DFT results

Crystal, Symmetry, System, Method, Remark, Result, experimental value
Cs5AuO2Te, P4/mmm, +0.75% strain applied along the [001] axis, r2SCAN, -, "median energy of the optical transitions 6.071 eV; energy relative to the unstrained cell 0.206 meV/atom; uniaxial stress, positive in tension 0.250 GPa", -
CaGa2Te4, Cccm, -, r2SCAN, -, volume 32.0 Å³ per atom, -
Hf2TiO, Cc, using the Hf2ZrO cell parameters, HSE06, -, density of states within about 0.2 eV of the Fermi level 0.255 states/eV per atom, -
CaAg2Ga3, P6/mmm, using the SrAg2Ga3 cell parameters, r2SCAN, -, density of states within about 0.2 eV of the Fermi level 0.275 states/eV per atom, -
InAgO, Cmme, -, PBEsol, -, formation energy -0.32 eV per atom, -
LaPb, Pm-3m, -, BEEF-vdW, -, computed band gap 0.00 eV, -
FeSn5, I4/mcm, -, r2SCAN, -, density of states within about 0.4 eV of the Fermi level 0.469 states/eV per atom; spin polarisation near the Fermi level -4.78 %; shear modulus (Hill average) 16.22 GPa; Young's modulus (Hill average) 44.48 GPa; elastic constant C11 80.62 GPa; elastic constant C12 35.99 GPa, -
Sr2ZrO2Se2, I4/mmm, -, r2SCAN, -, bulk modulus 77 GPa, -
AuCd4, I4/m, on the lattice of AuAg4, SevenNet-l3i5 (machine-learned potential), -, shear modulus (Hill average) 14.80 GPa; Young's modulus (Hill average) 42.86 GPa; elastic constant C11 160.3 GPa; elastic constant C12 128.8 GPa; elastic constant C13 125.4 GPa; elastic constant C33 156.8 GPa, -
tetragonal tungsten bronze K3Li2Nb5O15, P4/mbm, +3% biaxial strain parallel to (110), r²SCAN+rVV10, -, computed smallest direct gap 2.517 eV, unstrained K3Li2Nb5O15 (P4bm): band gap = 3.2 eV (298 K)
Au4In3Sn3, P2/c, -, LDA, doubtful: it includes the strain energy of another functional's geometry, formation energy -0.06 eV per atom, -
SrSb4O6Br2, I4/mmm, -0.75% biaxial strain parallel to (001), vdW-DF3-opt1, -, "energy relative to the unstrained cell 1.236 meV/atom; mean in-plane stress, positive in tension -1.401 GPa", -
MgLa2ZrO6, R-3, +1% biaxial strain in the (0001) plane, r2SCAN, -, computed smallest direct gap 4.711 eV, -
Li5BiO5, C2/m, -, MACE-MPA-0 (machine-learned potential), -, shear modulus (Hill average) 50.83 GPa; Young's modulus (Hill average) 126.1 GPa; Poisson's ratio (Hill average) 0.240; longitudinal speed of sound in a polycrystal 5.815 km/s; transverse speed of sound in a polycrystal 3.399 km/s; elastic Debye temperature 503.0 K, -
δ-GaSe, P6_3mc, applied [1-100]–[11-20] shear of +3%, rev-vdW-DF2, -, electron effective mass 0.10 electron masses, "unstrained GaSe (phase not stated): electron mass = 0.3 m_e (along c, direct-gap conduction band minimum)"
Zr2MnIr2CuAl2, P-4m2, -, HSE06, -, lowest optical phonon at the zone centre (negative if imaginary) 96.07 cm⁻¹, -
CoCu2In4, R-3m, -, HSE06, doubtful, formation energy 0.09 eV per atom, -
K2SI3Br3, Fmm2, -, r²SCAN+D3(BJ), -, computed smallest direct gap 1.331 eV, -
Ti8Ni, I4/mmm, -, MACE-MPA-0 (machine-learned potential), -, lowest optical phonon at the zone centre (negative if imaginary) -80.70 cm⁻¹, -
PSF3, Pmn2_1, external pressure of 6 GPa, r²SCAN+D3(BJ), -, hole mass (harmonic mean over directions) 1.410 m_e, -
YGa12, Fm-3m, -, OFR2, -, density of states within about 0.4 eV of the Fermi level 0.187 states/eV per atom, -
Ba3NiO4, R-3c, +0.5% biaxial strain parallel to (0001), HLE16, -, magnetic moment 0.25 μB per atom, -
La3Cu4Sn4, I-43m, -, PBEsol, -, volume 22.6 Å³ per atom, -
anti-K2NiF4-type Ca4Bi2O, -, -, DD-r²SCANH, -, computed smallest direct gap 1.946 eV, -